Computed values

VCu2 (Immm) by HISS => DOS near E_F (about ±0.2 eV) 0.270 states/eV per atom, mean magnitude of the group velocity on the Fermi surface 5.633 10⁵ m/s